First-principles data

wurtzite GaN (P63mc), Rh on Ga's site, charge 0, spin 1, about C3v symmetry; HSE06; N↑ − N↓ summed over all Ga atoms 0.08 electrons; N↑ − N↓ summed over all N atoms 0.63 electrons; N↑ − N↓ summed over all Rh atoms 1.29 electrons
the Σ83 (119)[1-10] symmetric tilt grain boundary in rock-salt TiC; r2SCAN + Landauer transport (remark: this method missed its lab check on pure metals' clean boundaries; a lower structure may exist); area-specific resistance 8.12 fΩ m²; average reflection probability R 71.4 %; ballistic Landauer conductance per unit area 0.08788 ×10¹⁵ S/m²
clean InAs(001)-β2(2×4), reaction P2(g) → P2* (adsorption of a growth species), 2.96 nm² cell; r2SCAN+rVV10 (remark: not checked against measurements); E_ads (negative for exothermic adsorption) -1.11 eV
homogeneous gas reaction in which MoF5 and SiH(CH3)3 swap ligands to yield MoHF4 and SiF(CH3)3; r2SCAN-D4//ωB97X-D3(BJ) (remark: not checked against measurements); ΔrH(298 K) -53.1 kJ/mol
the gas-phase oxidative addition Ir(hfac)(CO)2 + NH3 → IrH(hfac)(NH2)(CO)2, hfac: hexafluoroacetylacetonate; transition-state theory with Eckart tunneling on PBE0-D3(BJ)//ωB97X-D3(BJ) (remark: the same calculation in ωB97M-V missed its lab check on rates; may be far slower at low pressure); log10 k at 100 °C (high-pressure limit, k in cm³ molecule⁻¹ s⁻¹) -31.8; log10 k at 200 °C (high-pressure limit, k in cm³ molecule⁻¹ s⁻¹) -27.9; log10 k at 300 °C (high-pressure limit, k in cm³ molecule⁻¹ s⁻¹) -25.2; log10 k at 400 °C (high-pressure limit, k in cm³ molecule⁻¹ s⁻¹) -23.4
diamond cubic Si, substitutional Au atom adjacent to a substitutional In atom, charge 0, spin 1, about C3v symmetry, nucleus: Si with 3 Si at 2.34 to 2.36 Å and 1 Au at 2.40 Å, 2.4 Å from the atom with the most spin, mean of 3 alike; r2SCAN on HSE06 geometries (remark: the ground state is unsure); Voronoi spin population of the atom 0.226 electrons
amorphous In-Zn mixed oxide with a molar In-to-Zn ratio of 1:5, O atom (bonded to 2 In and 2 Zn at 1.98 to 2.23 Å), defect-free, quenched sample 3; HSE06 on r2SCAN geometries (remark: such values missed their lab check; a learned potential made the glass); NQCC C_Q for ¹⁷O 2.59 MHz
an O vacancy with added NH near the interface of amorphous HfO2 on amorphous InGaZn4O7, 0.6 Å into the amorphous InGaZn4O7 from interface 1; TASK (remark: one site in one model; shallow levels aren't counted; the passivant doesn't stay bonded at the defect; includes a wider rearrangement of the stack; a more oxidized form may be more stable; its depth differs with its charge); most stable defect charge state with the Fermi energy at the amorphous InGaZn4O7 valence-band edge 6 e